Computed values

PET-MAD-S 1.6 (machine-learned potential) gives As1 Na2 Rb1 (space group Fm3̄m) a bulk modulus of 23 GPa.
DFT-LDA predicts that Mg2 Ni1 Zn1 (space group P4/mmm) has a lowest optical phonon at the zone centre (negative if imaginary) of 78.01 cm⁻¹.
r2SCAN meta-GGA predicts that Nb5 Sb2 Ti1 (space group P4̄m2) has a density of states within about 0.2 eV of the Fermi level of 0.918 states/eV per atom.
PET-OMat-S (machine-learned potential) predicts that In3GaAs3Bi (space group R3m) has a shear modulus (Hill average) of 23.66 GPa, a Young's modulus (Hill average) of 60.22 GPa, an elastic constant C11 of 81.58 GPa, an elastic constant C12 of 29.80 GPa, an elastic constant C13 of 22.19 GPa and an elastic constant C33 of 86.29 GPa.
HSE06 hybrid DFT gives Cs1 Na3 P2 Rb2 (space group R3̄m) a formation energy of -0.25 eV/atom.
MACE-MPA-0 (machine-learned potential) gives Ge2 N2 O1 (space group Cmc2₁) a formation energy of -0.64 eV/atom.
r2SCAN+D3(BJ) predicts that Br2 Ge1 I1 (space group C2/m) (pressure: 6 GPa) has a volume of 28.4 Å³/atom.
HSE06 hybrid DFT predicts that C2 Nb1 Si1 (space group I4₁/amd) has a density of states within about 0.2 eV of the Fermi level of 0.322 states/eV per atom.